First-principles data

When ordered Ba$_{0.5}$Sr$_{0.5}$ZrO$_3$ (Pmm2) is calculated with MACE-MPA-0 (machine-learned potential) (remark: without LO-TO splitting), the highest-frequency Γ mode without LO–TO splitting is 747 1/cm. We ran PBEsol on CuLaOSe (P4/nmm) (-1.6% equibiaxial strain in (001)) and found that its strain perpendicular to the (001) plane is 1.917 %. We ran r2SCAN on MoCrCN (P3m1) and found that its density of states at the Fermi level is 0.552 states/eV per atom, its average band velocity magnitude at E$_F$ is 2.488 10⁵ m/s, its spin polarization near E$_F$ is 28.25 % and its maximum site-projected spin moment is 1.173 Bohr magnetons. When ordered Cd$_{0.5}$Hg$_{0.5}$Te (P3m1) (+0.5% equibiaxial strain in (0001)) is calculated with LDA, the lowest optical phonon frequency at Γ (imaginary shown as negative) is 22.55 1/cm.